Computed values

crystal; space group; system; method; remark; result
(O₂)_i in a-InGaO (In:Ga = 3:1); -; at a site beside a void where it rests at charge 0 as a triplet O2 molecule, with O bonded to no metal, and O bonded to no metal, Fermi level at the conduction band minimum, against O2 gas; DFT (r2SCAN); "a learned potential made the glass; not checked against measurements, and a related check on crystals missed; without dispersion; one site in one model"; "E_f (q = 0) 1.19 eV; E_f (q = -1) 0.99 eV; E_f (q = -2) 0.87 eV"
amorphous In-Ga oxide (In:Ga = 2:1); -; "O atom (bonded to 2 In and 1 Ga; 2.85 Å from the defect) at an O vacancy (charge +2; the missing O was bonded to 2 In and 1 Ga; nearest metals Ga at 2.0 Å, In at 2.3 Å, In at 2.5 Å, Ga at 2.7 Å and In at 3.0 Å)"; LAK on r²SCAN geometries; "such values missed their lab check; a learned potential made the glass"; ¹⁷O quadrupole coupling constant (C_Q) 4.75 MHz
ferroelectric LiNbO₃; R3c, no. 161; vanadium atom occupying a Nb lattice site; hybrid DFT (HSE06); this method missed its lab check on levels; "zero-phonon line for hole capture in charge state -1 3.18 eV; Franck-Condon shift dFC for capture of a hole by a center of charge -1 1.39 eV; average phonon energy ⟨ħω⟩ for hole trapping at a defect of charge -1 76 meV; lower-bound estimate of the Huang–Rhys parameter S for hole trapping in charge state -1 18.3; ΔEb (classical, nonradiative hole capture, q = -1) 0.57 eV; peak emission energy Eem for hole capture at charge -1 (if radiative) 1.79 eV"
dried amorphous SiO₂ substrate with exposed, strained silicon sites and 1.4 × 10¹⁴ free OH groups per cm²; -; "C atom (bonded to H and 2 C; one of 5 alike) of intact adsorbed aniline, coverage 0.69 per nm²"; PBEsol ΔSCF on r²SCAN+rVV10 geometries; "not checked against measurements; one small patch, and a learned potential made the glass; the surface is metastable, as it has a lower form"; C 1s core-level shift (CLS) vs. C bonded to H and 2 C in gas-phase aniline, averaged over 5 such atoms 0.71 eV
a-InGaZnO (In:Ga:Zn = 4:2:3); -; nearest metal to an H on metal at interstitial H (charge -1); LAK ΔSCF on r²SCAN geometries; "not checked against measurements; a learned potential made the glass; without the cell's charged background, about 0.2 eV higher per unit of positive charge; some sites include a lasting rearrangement of the glass; most sites probably have a lower form"; site-averaged Zn 2p CLS (8 Zn sites, site BE minus mean Zn BE in the defect-free film) -0.03 eV
monoclinic HfO₂; -; In atom occupying a Hf lattice site neighboring a Zr atom occupying a Hf lattice site (In_Hf–Zr_Hf), charge 0, spin 1/2, about C1 symmetry, nucleus: Hf with 7 O at 2.07 to 2.18 Å, 2.07 Å from the atom with the most spin; hybrid DFT (HSE06); -; "site spin magnetisation (Voronoi-cell integration) -0.017 electrons; spin-up minus spin-down s occupation in the atom's PAW sphere -0.001 electrons; PAW-sphere p spin population of the atom -0.001 electrons; d-orbital spin population in the atom's PAW sphere -0.017 electrons"
adsorbate-free GaN(10-10); -; band of the symmetric Si-C stretch of CH3 bonded to Si (one mode per cell) at the reacting site after the step SiMe3(NMe2) → SiMe3* + NMe2*, 1.0 nm² cell; rev-vdW-DF2; the product may have lower forms; average interatomic distance in the bonds that stretch 1.902 Å
Ag substituting for Ir at the Σ5 (310)[001] symmetric tilt grain boundary in CsCl-type IrAl; -; one solute atom per 0.85 nm²; DFT (PBEsol); not checked against measurements; Rice-Wang change in cleavage work per impurity atom (negative when embrittling), impurity at its minimum-energy site on either cleaved surface -0.89 eV